Relaxed structures from a DFT study of these cases:
- trihydrido(trimethylamine)aluminium adsorbed on a full inhibitor layer of butanethiol (bound by BuSH → C4H9S* + ½ H2; 5.7 per nm²) on bare Ru(0001)
- the reaction AlH3(NMe3) → AlH2(NMe3)* + H* (AlH3(NMe3) = trihydrido(trimethylamine)aluminium) at a full inhibitor layer of butanethiol (bound by BuSH → C4H9S* + ½ H2; 5.7 per nm²) on bare Ru(0001)
- the reaction [C4H9S]* + AlH3(NMe3) → H* + [C4H9S]AlH2(NMe3) (AlH3(NMe3) = trihydrido(trimethylamine)aluminium) at a full inhibitor layer of butanethiol (bound by BuSH → C4H9S* + ½ H2; 5.7 per nm²) on bare Ru(0001)
- trihydrido(trimethylamine)aluminium adsorbed on a full inhibitor layer of butanethiol (bound by BuSH → C4H9S* + ½ H2; 5.7 per nm²), less one molecule per cell, on bare Ru(0001)
- the reaction AlH3(NMe3) → AlH2(NMe3)* + H* (AlH3(NMe3) = trihydrido(trimethylamine)aluminium) at a full inhibitor layer of butanethiol (bound by BuSH → C4H9S* + ½ H2; 5.7 per nm²), less one molecule per cell, on bare Ru(0001)
- the reaction [C4H9S]* + AlH3(NMe3) → H* + [C4H9S]AlH2(NMe3)* (AlH3(NMe3) = trihydrido(trimethylamine)aluminium) at a full inhibitor layer of butanethiol (bound by BuSH → C4H9S* + ½ H2; 5.7 per nm²), less one molecule per cell, on bare Ru(0001)

They can include metastable forms and reference structures, such as a clean host or a free molecule. Learned potentials proposed many of the starting structures, and made any amorphous part.

A molecule (AlC7H20NS), relaxed in r2SCAN+rVV10:
30
AlC7H20NS
C 0.052 -2.008 3.671
C -0.242 -1.2 2.415
C -1.723 -1.187 2.062
C -2.058 -0.397 0.805
S -1.416 -1.231 -0.708
H -0.254 -3.049 3.543
H 1.116 -2.003 3.914
H -0.489 -1.609 4.532
H 0.321 -1.606 1.569
H 0.1 -0.166 2.553
H -2.081 -2.216 1.948
H -2.286 -0.751 2.897
H -1.648 0.613 0.871
H -3.138 -0.305 0.692
Al -1.106 0.478 -2.1
H -1.068 0.06 -3.639
H -1.8 1.841 -1.637
C 1.106 1.373 -0.45
N 0.858 0.995 -1.855
C 1.142 2.14 -2.741
C 1.723 -0.146 -2.219
H 0.451 2.201 -0.183
H 0.883 0.517 0.187
H 2.15 1.672 -0.316
H 0.939 1.852 -3.771
H 0.493 2.971 -2.468
H 2.189 2.446 -2.645
H 1.482 -0.988 -1.572
H 1.53 -0.423 -3.254
H 2.777 0.126 -2.1

A slab (AlC35H84NRu100S8), relaxed in r2SCAN+rVV10 with the first 50 atoms held:
229
Lattice="13.485 0 0 -6.7425 11.6784 0 0 0 30" pbc="T T F"
Ru 0 1.557 6
Ru 2.697 1.557 6
Ru 5.394 1.557 6
Ru 8.091 1.557 6
Ru 10.788 1.557 6
Ru -1.349 3.893 6
Ru 1.348 3.893 6
Ru 4.045 3.893 6
Ru 6.742 3.893 6
Ru 9.439 3.893 6
Ru -2.697 6.229 6
Ru 0 6.229 6
Ru 2.697 6.229 6
Ru 5.394 6.229 6
Ru 8.091 6.229 6
Ru -4.046 8.564 6
Ru -1.349 8.564 6
Ru 1.348 8.564 6
Ru 4.045 8.564 6
Ru 6.742 8.564 6
Ru -5.394 10.9 6
Ru -2.697 10.9 6
Ru 0 10.9 6
Ru 2.697 10.9 6
Ru 5.394 10.9 6
Ru 1.348 0.779 8.126
Ru 4.045 0.779 8.126
Ru 6.742 0.779 8.126
Ru 9.439 0.779 8.126
Ru 12.136 0.779 8.126
Ru 0 3.114 8.126
Ru 2.697 3.114 8.126
Ru 5.394 3.114 8.126
Ru 8.091 3.114 8.126
Ru 10.788 3.114 8.126
Ru -1.349 5.45 8.126
Ru 1.348 5.45 8.126
Ru 4.045 5.45 8.126
Ru 6.742 5.45 8.126
Ru 9.439 5.45 8.126
Ru -2.697 7.786 8.126
Ru 0 7.786 8.126
Ru 2.697 7.786 8.126
Ru 5.394 7.786 8.126
Ru 8.091 7.786 8.126
Ru -4.046 10.121 8.126
Ru -1.349 10.121 8.126
Ru 1.348 10.121 8.126
Ru 4.045 10.121 8.126
Ru 6.742 10.121 8.126
Ru 5.388 1.558 10.238
Ru 8.092 1.554 10.245
Ru 10.789 1.559 10.234
Ru -1.358 3.89 10.243
Ru 6.738 3.899 10.249
Ru -2.706 6.242 10.23
Ru -0.005 6.223 10.231
Ru -4.047 8.569 10.236
Ru 4.052 8.563 10.233
Ru -5.389 10.907 10.25
Ru -2.7 10.906 10.234
Ru 0.003 10.906 10.248
Ru 2.704 10.904 10.236
Ru 0.006 1.545 10.256
Ru 2.685 1.561 10.256
Ru 1.359 3.884 10.253
Ru 4.043 3.889 10.258
Ru 9.445 3.895 10.255
Ru 2.697 6.229 10.264
Ru 5.399 6.235 10.251
Ru 8.093 6.231 10.252
Ru -1.356 8.558 10.256
Ru 1.355 8.556 10.252
Ru 6.744 8.564 10.26
Ru 5.395 10.901 10.263
Ru 1.351 0.776 12.3
Ru 4.029 0.767 12.316
Ru 6.783 0.778 12.317
Ru 9.454 0.767 12.306
Ru 0.01 3.116 12.315
Ru 5.409 3.102 12.32
Ru 10.788 3.099 12.325
Ru 8.087 3.159 12.313
Ru -1.354 5.447 12.291
Ru 4.042 5.419 12.325
Ru 9.427 5.425 12.321
Ru 1.326 5.47 12.308
Ru 6.743 5.467 12.282
Ru -2.697 7.765 12.327
Ru 0.001 7.799 12.319
Ru 2.7 7.769 12.326
Ru 5.431 7.767 12.34
Ru 8.069 7.79 12.334
Ru -4.04 10.138 12.306
Ru -1.34 10.116 12.307
Ru 1.345 10.133 12.316
Ru 4.048 10.122 12.317
Ru 6.762 10.16 12.286
Ru 12.183 0.746 12.35
Ru 2.697 3.137 12.365
S 5.377 1.497 14.037
S 4.061 8.564 14.009
S 0.012 9.321 14.048
S 10.739 1.537 14.078
S -0.17 4.624 14.061
S -4.09 8.628 14.062
S 3.568 4.287 14.318
S 8.65 4.374 14.279
H 7.016 6.161 14.762
H -4.358 11.406 14.88
H -5.926 10.672 15.051
H 2.326 6.177 15.232
C 7.366 5.261 15.284
H 8.745 1.548 15.378
H -1.968 4 15.441
H 6.518 4.58 15.399
C 9.758 1.223 15.63
C 2.582 5.181 15.603
H 5.107 10.658 15.566
C -4.965 10.799 15.565
H 9.759 0.135 15.727
C 4.685 1.358 15.746
H 3.698 1.821 15.664
C -1.014 4.469 15.685
H 1.658 4.619 15.74
H -1.821 6.444 15.709
C -4.302 9.448 15.728
C 4.041 8.823 15.833
H 4.556 0.284 15.915
H 1.448 1.842 15.941
C 0.057 9.108 15.875
H -0.102 1.05 16.116
H 0.796 8.324 16.065
H -0.93 8.725 16.147
H 3.032 9.188 16.053
H -3.293 9.531 16.145
H -0.213 11.207 16.095
H 6.088 9.35 16.201
H -0.417 3.779 16.29
H 4.168 7.837 16.284
C 5.1 9.819 16.272
C -1.203 5.81 16.358
H 8.847 6.301 16.434
H -4.882 8.759 16.35
H 1.419 10.679 16.396
H -0.233 6.311 16.461
C 0.86 1.207 16.613
H 5.626 3.083 16.586
C 8.005 5.62 16.615
C 0.371 10.417 16.573
H 10.352 2.993 16.669
H 4.328 5.723 16.737
H 6.533 1.597 16.821
C 5.522 2.018 16.818
C 10.291 1.919 16.862
C 3.368 5.22 16.898
C -5.177 11.557 16.867
H 11.308 1.577 17.084
H 8.436 4.712 17.058
H 3.611 4.196 17.202
H 6.557 7.12 17.154
H 2.535 0.041 17.352
H 0.681 1.762 17.54
H -2.805 5.134 17.617
C 7.031 6.241 17.608
H -5.761 10.939 17.559
C -1.853 5.661 17.73
C 4.851 10.334 17.69
H 3.859 10.797 17.724
H 6.224 5.527 17.8
H 2.454 6.966 17.757
H -2.728 7.643 17.798
H 8.41 2.149 17.86
H 5.563 11.138 17.905
C 2.601 5.912 18.02
C 9.388 1.704 18.073
H 1.596 5.478 18.094
C 0.082 10.384 18.072
H 9.206 0.634 18.226
C 4.887 1.853 18.198
H 3.87 2.266 18.172
H -0.968 10.109 18.23
H 4.775 0.786 18.426
H -1.223 5.024 18.364
C -2.09 7.001 18.41
H 0.885 8.408 18.51
H 0.191 11.397 18.474
H -1.149 7.533 18.57
H 4.219 8.462 18.595
H 2.039 9.72 18.729
H 8.432 7.426 18.779
H 5.939 8.797 18.762
C 4.948 9.257 18.761
C 7.705 6.622 18.92
C 0.988 9.441 18.851
H -3.429 9.926 18.996
H 5.823 3.598 19.086
H 10.12 3.391 19.222
C 9.965 2.316 19.343
C 5.695 2.532 19.296
H 8.242 5.767 19.341
H 4.326 6.199 19.308
H 2.13 0.699 19.408
H 6.69 2.088 19.378
C 3.308 5.804 19.365
H -2.577 6.887 19.381
H 10.935 1.869 19.582
H 3.383 4.758 19.679
H 6.98 6.953 19.668
H -5.981 10.44 19.715
H 4.761 9.665 19.758
H 0.756 9.462 19.918
H 2.779 6.354 20.146
H 9.306 2.165 20.2
H 5.216 2.438 20.273
C 2.171 0.852 20.485
Al -3.14 10.021 20.569
H 3.124 1.312 20.742
H 1.349 1.506 20.794
C -5.952 10.575 20.794
H -1.874 10.909 21.003
H 6.687 11.196 21.107
N -4.675 11.221 21.161
H 7.472 9.6 21.276
H -3.448 8.71 21.438
C -4.61 11.409 22.624
H 3.083 0.195 22.88
H 1.309 0.367 22.962
H -4.674 10.437 23.111

A slab (AlC35H84NRu100S8), relaxed in r2SCAN+rVV10 with the first 50 atoms held:
229
Lattice="13.485 0 0 -6.7425 11.6784 0 0 0 30" pbc="T T F"
Ru 0 1.557 6
Ru 2.697 1.557 6
Ru 5.394 1.557 6
Ru 8.091 1.557 6
Ru 10.788 1.557 6
Ru -1.349 3.893 6
Ru 1.348 3.893 6
Ru 4.045 3.893 6
Ru 6.742 3.893 6
Ru 9.439 3.893 6
Ru -2.697 6.229 6
Ru 0 6.229 6
Ru 2.697 6.229 6
Ru 5.394 6.229 6
Ru 8.091 6.229 6
Ru -4.046 8.564 6
Ru -1.349 8.564 6
Ru 1.348 8.564 6
Ru 4.045 8.564 6
Ru 6.742 8.564 6
Ru -5.394 10.9 6
Ru -2.697 10.9 6
Ru 0 10.9 6
Ru 2.697 10.9 6
Ru 5.394 10.9 6
Ru 1.348 0.779 8.126
Ru 4.045 0.779 8.126
Ru 6.742 0.779 8.126
Ru 9.439 0.779 8.126
Ru 12.136 0.779 8.126
Ru 0 3.114 8.126
Ru 2.697 3.114 8.126
Ru 5.394 3.114 8.126
Ru 8.091 3.114 8.126
Ru 10.788 3.114 8.126
Ru -1.349 5.45 8.126
Ru 1.348 5.45 8.126
Ru 4.045 5.45 8.126
Ru 6.742 5.45 8.126
Ru 9.439 5.45 8.126
Ru -2.697 7.786 8.126
Ru 0 7.786 8.126
Ru 2.697 7.786 8.126
Ru 5.394 7.786 8.126
Ru 8.091 7.786 8.126
Ru -4.046 10.121 8.126
Ru -1.349 10.121 8.126
Ru 1.348 10.121 8.126
Ru 4.045 10.121 8.126
Ru 6.742 10.121 8.126
Ru 5.387 1.56 10.238
Ru 8.092 1.554 10.243
Ru 10.789 1.561 10.233
Ru 6.738 3.898 10.248
Ru -2.701 6.238 10.237
Ru -0.008 6.224 10.234
Ru 5.401 6.239 10.246
Ru 8.094 6.23 10.249
Ru -4.046 8.569 10.234
Ru 4.054 8.564 10.232
Ru -2.701 10.904 10.232
Ru 0.005 10.907 10.247
Ru 2.704 10.904 10.235
Ru 0.008 1.548 10.262
Ru 2.683 1.562 10.261
Ru -1.357 3.891 10.252
Ru 1.358 3.883 10.255
Ru 4.042 3.886 10.253
Ru 9.448 3.897 10.255
Ru 2.695 6.231 10.259
Ru -1.353 8.557 10.254
Ru 1.357 8.555 10.253
Ru 6.744 8.565 10.261
Ru -5.387 10.908 10.253
Ru 5.396 10.903 10.26
Ru 1.353 0.775 12.306
Ru 4.031 0.762 12.314
Ru 6.782 0.777 12.315
Ru 9.454 0.767 12.301
Ru 0.008 3.124 12.328
Ru 5.403 3.099 12.318
Ru 10.786 3.098 12.328
Ru 8.09 3.159 12.31
Ru -1.338 5.443 12.307
Ru 4.047 5.422 12.307
Ru 9.423 5.422 12.327
Ru 1.332 5.476 12.297
Ru 6.745 5.468 12.277
Ru -2.689 7.76 12.325
Ru 0.004 7.798 12.323
Ru 2.705 7.77 12.328
Ru 5.428 7.769 12.341
Ru 8.071 7.788 12.329
Ru -4.039 10.139 12.31
Ru -1.34 10.116 12.301
Ru 1.349 10.135 12.317
Ru 4.049 10.122 12.313
Ru 6.761 10.161 12.288
Ru 12.181 0.748 12.351
Ru 2.69 3.14 12.366
S 5.37 1.498 14.038
S -4.088 8.603 14.049
S 4.053 8.58 14.021
S 0.005 9.328 14.045
S 10.724 1.537 14.088
S -0.17 4.607 14.123
S 3.591 4.324 14.298
S 8.597 4.379 14.288
H 6.916 6.134 14.706
H -4.433 11.351 14.907
H -5.985 10.574 15.027
H 6.327 4.506 15.112
C 7.183 5.182 15.187
H 1.982 5.973 15.169
H 8.69 1.559 15.332
H -2.089 3.931 15.333
C 9.689 1.208 15.605
H 3.603 1.781 15.581
C 2.806 5.391 15.587
H -2.151 6.356 15.59
C -5.039 10.714 15.567
H 5.077 10.726 15.622
H 9.667 0.119 15.677
C 4.591 1.329 15.704
C -1.185 4.449 15.653
C -4.349 9.378 15.721
C 3.925 8.94 15.826
H 4.465 0.252 15.851
H 3.616 6.073 15.86
C 0.013 9.069 15.866
H 2.936 9.393 15.939
H 1.317 1.715 15.971
H -0.227 0.91 16.117
H 0.765 8.297 16.051
H -0.973 8.659 16.101
H 5.989 9.356 16.235
H -3.351 9.477 16.16
H -0.35 11.143 16.19
H -0.621 3.804 16.333
C -1.5 5.795 16.273
H 3.929 7.98 16.344
H -4.929 8.666 16.316
C 5.023 9.869 16.304
H -0.578 6.376 16.375
H 1.312 10.68 16.428
H 1.589 3.87 16.469
C 0.726 1.073 16.63
H 5.43 3.059 16.637
C 7.581 5.411 16.634
C 0.282 10.36 16.614
H 10.292 2.941 16.704
H 8.436 6.097 16.678
H 6.396 1.606 16.845
C 5.367 1.981 16.826
C 2.39 4.549 16.775
C 10.204 1.865 16.867
C -5.3 11.43 16.88
H 11.208 1.497 17.103
H 3.233 3.915 17.075
H 7.925 4.46 17.064
H 6.126 6.933 17.081
H 5.565 5.299 17.375
H -4.35 11.6 17.401
H 10.4 5.063 17.529
C 6.436 5.959 17.479
H -5.89 10.782 17.538
H 0.529 1.624 17.555
C -2.161 5.639 17.64
H 1.085 5.997 17.69
H -3.144 7.573 17.682
C 4.778 10.347 17.737
H 3.768 10.765 17.798
H 8.316 2.131 17.85
C 1.939 5.374 17.976
H 5.458 11.178 17.951
H 9.039 0.566 18.148
C 9.27 1.633 18.052
H 3.64 2.017 18.103
C 0.029 10.242 18.115
C 4.694 1.721 18.173
H -1.505 5.048 18.293
H 2.74 6.065 18.266
C -2.471 6.975 18.302
H -1.018 9.969 18.286
H 4.692 0.645 18.377
H 0.809 8.231 18.429
H -1.559 7.558 18.459
H 4.304 8.404 18.605
H 0.155 11.231 18.568
H 1.995 9.509 18.675
H 5.987 8.9 18.805
C 0.943 9.245 18.815
C 4.956 9.262 18.79
H 0.752 3.809 18.89
C 6.825 6.09 18.945
H 7.637 6.81 19.071
H 5.327 3.549 19.153
C 1.557 4.497 19.163
C 5.363 2.469 19.317
H 10.083 3.219 19.289
H 7.166 5.129 19.34
H -2.95 6.838 19.276
H 6.415 2.186 19.41
C 9.858 2.152 19.358
H -5.204 9.09 19.361
H 2.411 3.895 19.49
H 10.792 1.632 19.593
H 5.988 6.426 19.561
H -2.836 10.419 19.605
H -6.188 11.648 19.601
H 2.105 0.824 19.662
H 4.715 9.638 19.788
H 0.744 9.214 19.888
H 1.216 5.09 20.014
H 9.174 2.006 20.197
C 1.268 0.463 20.259
H 4.879 2.262 20.275
Al -4.033 9.625 20.313
H 0.784 1.308 20.761
H 6.687 10.12 21.346
N -4.981 11.168 21.254
H 3.559 0.524 21.574
H -3.651 8.714 21.578
C -6.118 10.631 22.027
C 2.72 0.152 22.16
H 6.835 11.442 22.536
H 2.237 0.985 22.682
H 7.739 9.917 22.76
H -3.656 11.105 22.885

A slab (AlC35H84NRu100S8), relaxed in r2SCAN+rVV10 with the first 50 atoms held:
229
Lattice="13.485 0 0 -6.7425 11.6784 0 0 0 30" pbc="T T F"
Ru 0 1.557 6
Ru 2.697 1.557 6
Ru 5.394 1.557 6
Ru 8.091 1.557 6
Ru 10.788 1.557 6
Ru -1.349 3.893 6
Ru 1.348 3.893 6
Ru 4.045 3.893 6
Ru 6.742 3.893 6
Ru 9.439 3.893 6
Ru -2.697 6.229 6
Ru 0 6.229 6
Ru 2.697 6.229 6
Ru 5.394 6.229 6
Ru 8.091 6.229 6
Ru -4.046 8.564 6
Ru -1.349 8.564 6
Ru 1.348 8.564 6
Ru 4.045 8.564 6
Ru 6.742 8.564 6
Ru -5.394 10.9 6
Ru -2.697 10.9 6
Ru 0 10.9 6
Ru 2.697 10.9 6
Ru 5.394 10.9 6
Ru 1.348 0.779 8.126
Ru 4.045 0.779 8.126
Ru 6.742 0.779 8.126
Ru 9.439 0.779 8.126
Ru 12.136 0.779 8.126
Ru 0 3.114 8.126
Ru 2.697 3.114 8.126
Ru 5.394 3.114 8.126
Ru 8.091 3.114 8.126
Ru 10.788 3.114 8.126
Ru -1.349 5.45 8.126
Ru 1.348 5.45 8.126
Ru 4.045 5.45 8.126
Ru 6.742 5.45 8.126
Ru 9.439 5.45 8.126
Ru -2.697 7.786 8.126
Ru 0 7.786 8.126
Ru 2.697 7.786 8.126
Ru 5.394 7.786 8.126
Ru 8.091 7.786 8.126
Ru -4.046 10.121 8.126
Ru -1.349 10.121 8.126
Ru 1.348 10.121 8.126
Ru 4.045 10.121 8.126
Ru 6.742 10.121 8.126
Ru 8.084 1.55 10.223
Ru 2.693 1.576 10.236
Ru 10.797 1.564 10.236
Ru 4.039 3.889 10.238
Ru 9.45 3.882 10.249
Ru -2.694 6.237 10.24
Ru 0 6.211 10.228
Ru 2.686 6.227 10.248
Ru 5.407 6.242 10.228
Ru 8.089 6.238 10.247
Ru -4.038 8.559 10.24
Ru -1.345 8.553 10.233
Ru 1.352 8.56 10.239
Ru 4.051 8.566 10.226
Ru 6.738 8.565 10.243
Ru -5.395 10.885 10.239
Ru -2.698 10.898 10.249
Ru 0.009 10.908 10.239
Ru 2.71 10.9 10.241
Ru -0.014 1.567 10.261
Ru 5.395 1.552 10.254
Ru -1.342 3.867 10.267
Ru 1.343 3.869 10.285
Ru 6.737 3.893 10.252
Ru 5.407 10.916 10.278
Ru 1.441 0.728 12.295
Ru 4.086 0.777 12.306
Ru 6.75 0.777 12.336
Ru 9.393 0.778 12.284
Ru 5.405 3.111 12.299
Ru 10.783 3.119 12.312
Ru 8.085 3.154 12.284
Ru 6.751 5.447 12.311
Ru 9.459 5.412 12.297
Ru -1.347 5.462 12.304
Ru 1.345 5.497 12.284
Ru 4.06 5.45 12.275
Ru 2.682 7.744 12.315
Ru -2.701 7.77 12.3
Ru 0.027 7.776 12.308
Ru 5.417 7.763 12.309
Ru 8.084 7.807 12.318
Ru -4.044 10.122 12.309
Ru -1.331 10.121 12.288
Ru 1.324 10.118 12.297
Ru 4.031 10.069 12.347
Ru 6.781 10.11 12.303
Ru 2.74 3.15 12.407
Ru 12.053 0.753 12.553
Ru -0.027 3.211 12.636
H 5.455 10.882 13.385
H 1.391 3.009 13.615
H 1.81 0.495 13.91
S 4.063 8.431 14.039
S 8.033 4.677 14.12
S -4.02 8.448 14.073
S 0.086 9.268 14.065
S 5.372 1.115 14.231
Al 0.182 1.346 14.221
S 10.476 1.339 14.212
S 3.862 4.221 14.205
S -0.581 4.754 14.367
H 2.985 10.92 15.107
H 10.669 4.849 15.304
H 6.908 2.995 15.414
C 10.311 0.05 15.547
H 1.88 4.712 15.518
H 3.007 6.06 15.518
H 6.518 7.998 15.492
H -1.35 10.681 15.454
H 2.625 1.534 15.624
H 11.418 3.294 15.624
C 7.775 3.627 15.627
C -1.892 4.372 15.636
C 2.936 4.976 15.629
H -2.557 7.367 15.617
H 1.866 8.982 15.608
H -5.118 10.914 15.63
H -2.889 11.509 15.555
C -1.809 11.655 15.63
H 8.666 2.996 15.683
H 9.279 6.709 15.681
C -3.615 7.629 15.688
H 4.582 11.355 15.715
C 0.805 9.178 15.767
H 5.59 6.594 15.938
C 4.445 8.395 15.86
H 0.237 7.148 16.001
N 0.632 1.03 16.159
C 5.727 7.655 16.171
H 4.495 9.437 16.181
H 0.687 10.174 16.203
H 6.695 10.707 16.165
H 1.65 2.849 16.294
H 3.581 7.937 16.347
C -5.865 11.258 16.345
C 1.884 1.791 16.381
C 0.154 8.076 16.577
H 8.628 0.786 16.652
H -0.917 8.287 16.682
C 9.695 0.596 16.817
H 3.733 3.394 16.839
H 6.684 5.067 16.776
H -3.359 9.441 16.803
C 3.544 4.469 16.928
C 7.589 4.462 16.877
C -3.922 8.506 16.881
H -4.982 8.775 16.858
C 5.327 0.588 16.962
H 6.421 0.611 17.049
H 12.192 0.957 17.018
H 5.007 1.637 16.994
H -0.525 2.556 17.015
C -1.441 4.866 17.001
H 8.419 5.171 16.973
H -1.447 5.959 17.017
H 10.131 1.574 17.059
H 4.537 4.911 17.065
C -0.358 1.492 17.151
H -0.391 4.588 17.166
H 2.269 1.579 17.384
H -5.518 11.079 17.369
C 6.157 7.856 17.627
H 7.055 7.259 17.811
H 6.453 8.903 17.765
H 2.627 10.386 17.802
H 1.871 7.868 17.853
H 1.664 4.391 17.978
H 10.162 4.687 18.023
C 0.78 7.889 17.961
C 3.14 11.332 18.004
H 6.622 2.959 18.068
H 11.141 3.248 18.108
C 7.498 3.611 18.14
H -1.753 10.456 18.067
H 4.203 11.075 18.103
C -2.013 11.516 18.146
H -3.107 11.558 18.075
H 0.024 1.312 18.162
H 8.367 2.949 18.195
C -2.293 4.342 18.152
C 2.691 4.73 18.164
H 9.385 6.843 18.232
C -3.605 7.82 18.207
H 2.617 5.805 18.341
H 0.499 6.903 18.346
H -2.53 7.613 18.256
H 4.746 6.487 18.548
H 4.235 8.173 18.605
H 0.565 9.96 18.604
C 5.102 7.511 18.671
C 0.387 8.95 18.98
H 8.337 0.556 19.223
H -0.675 8.878 19.229
C 9.385 0.261 19.308
H 3.229 2.947 19.271
C 3.238 4.032 19.402
C 7.413 4.453 19.406
H 6.564 5.139 19.366
C -4.032 8.633 19.422
H 8.375 8.814 19.408
H -3.532 9.604 19.444
C 5.18 0.38 19.495
C -1.765 4.772 19.514
H 8.314 5.06 19.538
H 6.257 0.255 19.625
H 9.954 1.161 19.56
H 4.962 1.447 19.585
H 4.274 4.325 19.596
H -1.736 5.862 19.597
H -0.746 4.406 19.67
H 5.509 7.601 19.681
H 0.952 8.841 19.908
H 2.728 11.241 20.143
H 7.298 3.83 20.297
H 2.653 4.266 20.294
H -2.386 4.392 20.327
H -2.054 11.543 20.323
H -3.795 8.115 20.354
